Calculated properties

Ba2NiCu2N2(010) surface [Cmce, No. 64], no spin
functional: DFT-r2SCAN
E_surf: 0.6 J/m^2

perovskite Sc3AlN(100) surface
functional: DFT-r2SCAN
E_surf: 1.5 J/m^2

MgH2F4(010) surface [Fdd2, No. 43]
functional: r2SCAN+rVV10
E_surf: 0.4 J/m^2

Li2Ce4N4S3(103) surface [I4/mmm, No. 139]
functional: r2SCAN+rVV10
E_surf: 1.1 J/m^2